Calculated properties

- Pt$_{2}$SnSi$_{2}$ (P6$_{3}$/mmc): DFT (r2SCAN) plasma frequency ω$_{p}$ 6.1 eV, rms electron speed at E$_{F}$ 0.98 ×10⁶ m/s, density of states at the Fermi level for both spins 0.26 per eV per atom, λ 0.41, λ$_{tr}$ 0.41, phonon energy at which the cumulative transport electron-phonon coupling reaches half its total 10 meV